- gas-phase abstraction Ru(dmpd)2 + OH → Ru(CH3C(CH2)CHC(CH2)CH2)(dmpd) + H2O, dmpd: 2,4-dimethylpentadienyl: ωB97X-D3(BJ) q_Hirshfeld(Ru) in product 1 0.44 e, length of the new oxygen–hydrogen bond in the second reaction product 0.96 Å, Mayer bond order of the new O-H bond in the second product 1.00, Hirshfeld charge on O in the second product -0.33 e